{"compound": "Rb2PtS2 (011)/Zn2SnO4 (010) [spinel (110)]", "method": "r2SCAN+rVV10", "work of interfacial separation [J m-2]": 1.03, "minimum interfacial distance [Å]": 2.59, "interfacial dipole energy [eV]": -2.58}
{"compound": "hexagonal Co (10-11)/Cu2HgSiTe4 (110)", "method": "r2SCAN+rVV10", "remark": "this method failed a lab check: work of separation", "work of interfacial separation [J m-2]": 1.79}
{"compound": "AgLaOS (001)/RbI (100)", "method": "r2SCAN+rVV10", "work of interfacial separation [J m-2]": 0.44, "minimum interfacial distance [Å]": 2.82, "interfacial dipole energy [eV]": 0.93}
{"compound": "AlAs (100)/LaYO3 (100)", "method": "r2SCAN+rVV10", "work of interfacial separation [J m-2]": 1.49, "minimum interfacial distance [Å]": 1.76, "interfacial dipole energy [eV]": 2.36}